Computed values

Formula  Symmetry  Method  Result
CuTaSi  Pnma  r²SCAN  magnetic moment 0.00 μB per atom
In₂YN₃  Cmc2₁  r²SCAN  formation energy -0.64 eV per atom